Simulation summary

Formula  Symmetry  Theory  Result
C12H14HgN6S2  P-1  r2SCAN+rVV10  nearest-neighbour bond length d(N–H) 1.02 Å; nearest-neighbour bond length d(C–H) 1.09 Å; nearest-neighbour bond length d(C–N) 1.17 Å; nearest-neighbour bond length d(C–S) 1.63 Å; nearest-neighbour bond length d(Hg–N) 2.20 Å
Hf3Zn5  Cmcm  r²SCAN  nearest-neighbour spacing d(Zn–Zn) 2.53 Å; nearest-neighbour bond length d(Hf–Zn) 2.67 Å